compound; symmetry; system; theory; result
Na₂RbH₃; Immm, orthorhombic; +1.5% axial strain in the [001] direction; HSE06; "distance from sodium to the furthest atom in its first coordination sphere 2.380 angstrom; mean ε_trans -0.309 %"
NaLiSrBr4; Cm; at 4 GPa; HSE06; "distance from sodium to the furthest atom in its first coordination sphere 2.802 angstrom; relative change in volume ΔV/V0 -19.04 %"
InNa₃P₂; Ibam, orthorhombic; -2% equibiaxial strain in (001); r2SCAN; "distance from sodium to the furthest atom in its first coordination sphere 3.597 angstrom; ε⊥ (normal to the (001) plane) 1.734 %"
Zn₃MgNa₂Rb₂As₄; Fmm2, orthorhombic; -; HSE06; distance from sodium to the furthest atom in its first coordination sphere 3.179 angstrom
Na2YBiTe4; P2/m; -1% biaxial strain in the (100) plane; r2SCAN; "distance from sodium to the furthest atom in its first coordination sphere 3.260 angstrom; ε⊥ (normal to the (100) plane) 0.772 %"
NaICl₂; C2/c, monoclinic; +1% equibiaxial strain in (001); HSE06; "distance from sodium to the furthest atom in its first coordination sphere 3.026 angstrom; ε⊥ (normal to the (001) plane) -0.737 %"
GaInNa₂H₄; Amm2, orthorhombic; -; r2SCAN; distance from sodium to the furthest atom in its first coordination sphere 2.610 angstrom